Crystal & Space group & Method & Remark & Energy of mixing from Ba2ZrTiO6 and Sr2ZrTiO6 in the P4/mmm structure [meV/atom] \\
\hline
orthorhombic BaO6SrTiZr & No. 47 & GGA-PBE & doubtful: the cell and its end members may not have kept one structure & 2.121 \\